Calculated properties

the WSSe/MoSe2 heterobilayer with AbA BcB stacking (top layer S-W-Se from the bottom up) (sites lettered from the bottom, anions in capitals, strained to a common lattice) was studied in r2SCAN+rVV10 (remark: not checked against measurements), where its interlayer distance between facing atomic planes equals 3.167 Å, its dipole potential step (upper vacuum relative to lower vacuum) equals 609.5 mV, its in-plane rigid-layer mode frequency equals 16.6 cm^-1, its wavenumber of the rigid-layer breathing mode equals 27.7 cm^-1 and its transferred electron density Δn (bottom layer → top layer) equals 3.16 ×10¹² cm⁻².

Within DFT (LDA), a bilayer of WSSe (Se-W-S from the bottom) on WSSe (S-W-Se from the bottom) in AbA BaB stacking (sites lettered from the bottom, anions in capitals) (remark: not checked against measurements) is found to have an interlayer distance between facing atomic planes of 3.087 Å, an in-plane rigid-layer mode frequency of 19.6 cm^-1 and a wavenumber of the rigid-layer breathing mode of 29.1 cm^-1.

Within r2SCAN+rVV10, an antiparallel bilayer of WSi2N4 in AbBcBbA BaAcAaB stacking (sites lettered from the bottom, anions in capitals) is found to have an interlayer distance between facing atomic planes of 2.897 Å, an in-plane rigid-layer mode frequency of 21.0 cm^-1 and a wavenumber of the rigid-layer breathing mode of 30.1 cm^-1.

a bilayer of α-In2Se3-type In2S3 (fourfold side up) on α-In2Se3-type In2S3 (fourfold side down) in AbBcA BcAaB stacking (sites lettered from the bottom, anions in capitals) was studied in r2SCAN+rVV10 (remark: not checked against measurements), where its interlayer distance between facing atomic planes equals 2.968 Å, its in-plane rigid-layer mode frequency equals 15.3 cm^-1 and its wavenumber of the rigid-layer breathing mode equals 24.7 cm^-1.